First-principles data

Br-covered Al(111) at a coverage of 3.6 Br atoms/nm², starting from the clean surface, cell area 0.83 nm² by r²SCAN+rVV10 (remark: from a provisional projection) -> mean ICOHP of the intact Al–Al back bonds before modification, for surface Al bonded to 1 Br of the added atoms -1.97 eV, post-modification mean ICOHP of surviving Al-Al back bonds at surface Al bonded to 1 added Br -1.78 eV